LAK on r2SCAN geometries gives an In atom (bonded to 6 O; 3.12 Å from the defect) at interstitial H (charge +1; as a hydroxyl; nearest metals Ga at 2.6 Å, In at 2.7 Å, In at 2.8 Å, In at 2.8 Å and Ga at 3.1 Å) in amorphous In-Ga oxide (In:Ga = 2:1) (remark: such values missed their lab check, which had only other elements; a learned potential made the glass) a quadrupole coupling C_Q of ¹¹⁵In of -221 MHz.

LAK on r2SCAN geometries predicts that an In atom (bonded to 5 O; 2.72 Å from the defect) at an O vacancy holding two H (charge +2; as one H on metal and a hydroxyl; the missing O was bonded to 2 In and 1 Ga; nearest metals Ga at 1.8 Å, In at 2.0 Å, In at 2.3 Å, In at 3.2 Å and In at 3.5 Å) in amorphous In-Ga-Zn-O (In:Ga:Zn = 10:1:1) (remark: such values missed their lab check, which had only other elements; a learned potential made the glass) has a quadrupole coupling C_Q of ¹¹⁵In of 230 MHz.

LAK on r2SCAN geometries gives an In atom (bonded to 5 O; 2.86 Å from the defect) at interstitial H (charge -1; as H on metal; nearest metals In at 1.9 Å, In at 2.0 Å, In at 2.9 Å, Zn at 3.1 Å and Zn at 3.4 Å) in amorphous In-Zn oxide (In:Zn = 5:1) (remark: such values missed their lab check, which had only other elements; a learned potential made the glass; usually not the lowest form at this charge) a quadrupole coupling C_Q of ¹¹⁵In of 272 MHz.

HSE06 on r2SCAN geometries predicts that an In atom (bonded to 5 O and 1 H; to 6 O without the defect; 1.90 Å from the defect) at an O vacancy with one H 3.8 Å away (charge -1; as H on metal; the missing O was bonded to 3 In and 1 Zn; the metals nearest to the vacant site are Zn at 1.8 Å, In at 1.8 Å, In at 2.2 Å, Zn at 2.9 Å and In at 3.2 Å) in amorphous InZnO_x (In/Zn = 2/1) (remark: such values missed their lab check, which had only other elements; a learned potential made the glass; it may ionize in a larger cell; metals trap two of the electrons, and in HSE06 such forms are almost never as stable as charge +1) has a quadrupole coupling C_Q of ¹¹⁵In of 130 MHz.

r2SCAN gives an In atom (bonded to 4 O; to 5 O without the defect; 2.25 Å from the defect) at an O vacancy with one H 2.7 Å away (charge -1; as H on metal; the missing O was bonded to 4 In; the metals nearest to the vacant site are In at 1.9 Å, In at 2.3 Å, In at 2.6 Å, In at 2.7 Å and In at 2.8 Å) in amorphous In-Ga-Zn-O (In:Ga:Zn = 3:1:1) (remark: such values missed their lab check, which had only other elements; a learned potential made the glass; it may ionize in a larger cell; metals trap two of the electrons, and in HSE06 such forms are almost never as stable as charge +1) a quadrupole coupling C_Q of ¹¹⁵In of -356 MHz and a field-gradient asymmetry η of 0.44.

HSE06 on r2SCAN geometries predicts that an In atom (bonded to 6 O; to 5 O without the defect; 2.70 Å from the defect) at interstitial H (charge -1; as a hydroxyl; nearest metals Zn at 2.6 Å, Zn at 2.7 Å, In at 2.7 Å, Ga at 3.0 Å and Zn at 3.2 Å) in amorphous In-Ga-Zn-O (In:Ga:Zn = 2:1:2) (remark: such values missed their lab check, which had only other elements; a learned potential made the glass; it may ionize in a larger cell; metals trap two of the electrons, and in HSE06 such forms are almost never as stable as charge +1; includes a lasting rearrangement of the glass) has a quadrupole coupling C_Q of ¹¹⁵In of -248 MHz.